Task: estimate the HSEsol result for Y3InO6 in R-3.
Answer: mean atomic volume 14.1 Å³ per atom

Q: What does DFT (r2SCAN) give for Fe2Ge3(11-20) in R-3c?
A: The surface energy σ is 0.99 J/m2.

Task: estimate the hybrid DFT (HSE06) result for Zn3Al2S6 in R3.
Answer: calculated band-gap energy 3.77 eV

Q: What does Boltzmann equation in r2SCAN give for HgZn2Te3 in Cc?
A: The coherence fraction κC/(κP + κC) at 300 K from r2SCAN BTE calculations is 5.71 %, the κL,max/κL,min at 300 K (r2SCAN, BTE) is 1.18, the r2SCAN BTE phonon thermal conductivity κph in the direction of poorest heat conduction at 300 K is 1.62 W/(m·K), the r2SCAN BTE mode-averaged phonon linewidth normalized by frequency at 300 K is 2.36 % and the directionally averaged lattice thermal conductivity κL at 300 K from the r2SCAN phonon BTE is 1.78 W/(m·K).

Task: estimate the HSE06 with spin-orbit coupling where it matters, averaged at 300 K, over all directions result for AgZnInSe3 in Cm.
Answer: average effective mass of holes with the HSE06 hybrid functional 0.60 m_e

Task: estimate the Boltzmann equation in r2SCAN result for Mg3TeO6 in R-3.
Answer: coherence fraction κC/(κP + κC) at 300 K from r2SCAN BTE calculations 7.20 %, κL,max/κL,min at 300 K (r2SCAN, BTE) 1.00, lowest directional κL at 300 K (r2SCAN) 8.40 W/(m·K), r2SCAN BTE mode-averaged phonon linewidth normalized by frequency at 300 K 1.64 % and directionally averaged lattice thermal conductivity κL at 300 K from the r2SCAN phonon BTE 8.40 W/(m·K)

Q: What does r2SCAN+rVV10 give for SrGa2Br6 in R3?
A: The net spin moment is 0.00 μ_B/atom.

Q: What does Boltzmann equation in r2SCAN give for Mg3ZnS4 in P-43m?
A: The directionally averaged lattice thermal conductivity κL at 300 K from the r2SCAN phonon BTE is 17.73 W/(m·K), the r2SCAN BTE phonon thermal conductivity κph in the direction of poorest heat conduction at 300 K is 17.73 W/(m·K), the κL,max/κL,min at 300 K (r2SCAN, BTE) is 1.00, the r2SCAN BTE mode-averaged phonon linewidth normalized by frequency at 300 K is 0.78 % and the coherence fraction κC/(κP + κC) at 300 K from r2SCAN BTE calculations is 1.52 %.

Task: estimate the DFT (r2SCAN) result for CaBi4O9(111) in P2/c.
Answer: surface energy σ 0.50 J/m2

Task: estimate the Boltzmann equation in r2SCAN result for PbHg2O4 in Pbam (temperature: 300) (remark: without scattering by electrons).
Answer: directionally averaged lattice thermal conductivity κL at 300 K from the r2SCAN phonon BTE 1.96 W/(m·K), lowest directional κL at 300 K (r2SCAN) 1.56 W/(m·K) and ratio of the largest to the smallest principal lattice thermal conductivity at 300 K calculated with r2SCAN 1.74

Q: What does hybrid DFT (HSE06) give for Al2BiSb in I-42d?
A: The calculated band-gap energy is 1.27 eV.

Task: estimate the hybrid DFT (HSE06) result for LaMoO4 in C2/c.
Answer: formation energy from the elements -2.71 eV/atom

Q: What does r2SCAN's bands fitted to HSE06's (with spin-orbit coupling) give for Ag2In2GeS6 in Cc?
A: The band-gap energy of the bands employed, from HSE06 with spin-orbit coupling (SOC) is 2.06 eV.

Task: estimate the DFT (r2SCAN) result for NaScCl4 in Pbcn.
Answer: formation energy from the elements -2.33 eV/atom

Q: What does DFT (r2SCAN) give for Ca4Bi3(211) in I-43d?
A: The surface energy σ is 0.60 J/m2.

Q: What does DFT (r2SCAN) give for GaSiO3 in P-31m?
A: The B0 is 159 GPa.

Task: estimate the DFT (r2SCAN) result for RbNbO(P2O7) in P21/c.
Answer: B0 34 GPa

Task: estimate the r2SCAN+rVV10 result for Tl4MgCl6 in Im-3m.
Answer: shear modulus μ 11 GPa and E-modulus 26 GPa

Q: What does AMSET without the carriers' screening of phonons (r2SCAN's bands fitted to HSE06's, with spin-orbit coupling) give for Cu2CdGeSe2S2 in C2?
A: The AMSET electron drift mobility at T = 600 K is 253 cm² V⁻¹ s⁻¹, the AMSET power factor at 600 K and optimal electron doping is 7.2 μW/(cm K²), the AMSET-predicted Seebeck coefficient α at 600 K for 10¹⁹ cm⁻³ electron doping is -160 μV/K, the ZT at optimal n-type doping (T = 600 K, assumed κL) is 0.35, the AMSET electron mobility along the second-best axis at 600 K is 243 cm² V⁻¹ s⁻¹ and the 1/τ_POP (electrons, pure crystal, 600 K) is 39.5 per ps.

Q: What does DFT (r2SCAN) give for LiNb2O5 in Cmcm?
A: The shear modulus μ is 50 GPa and the E-modulus is 134 GPa.

Q: What does optB86b-vdW give for ilmenite-type MgTiO3?
A: The formation energy from the elements is -3.16 eV/atom.
In experiments on it, the formation enthalpy is -1573 kJ/mol (geikielite, rhombohedral, 298 K).

Q: What does hybrid DFT (HSE06) give for Zn4SeS3 in Pmm2?
A: The calculated band-gap energy is 3.01 eV.

Task: estimate the MPB, on r2SCAN with the gap of HSE06 result for low-temperature Li3AsO4.
Answer: minimum waveguide pitch (two guides, λ = 1550 nm) 4823 nm

Task: estimate the DFT (r2SCAN) result for Co4Ru3 in I4/mmm.
Answer: formation energy from the elements 0.23 eV/atom